Simulation summary

Crystal & Case & Theory & Remark & Result \\
\hline
a-InGaZnO$_4$ & Ga atom (bonded to 4 O; 3.57 Å from the defect) at an O vacancy holding one H (charge +1; as H on metal; the missing O was bonded to 3 In and 1 Zn; nearest metals Zn at 1.8 Å, In at 2.1 Å, In at 2.4 Å, In at 2.5 Å and Ga at 3.6 Å) & LAK on r2SCAN geometries & such values missed their lab check; a learned potential made the glass & quadrupole coupling C_Q of ⁷¹Ga -12.4 MHz \\
amorphous In-Ga-Zn oxide (In:Ga:Zn = 1:1:2) & Ga atom (bonded to 4 O; 3.97 Å from the defect) at an O vacancy (charge 0; the missing O was bonded to 2 Ga and 1 Zn; nearest metals Ga at 1.5 Å, Ga at 1.8 Å, Ga at 3.2 Å, Zn at 3.3 Å and Zn at 3.4 Å) & r²SCAN & such values missed their lab check; a learned potential made the glass; includes a lasting rearrangement of the glass & quadrupole coupling C_Q of ⁷¹Ga -25.3 MHz; field-gradient asymmetry η 0.51 \\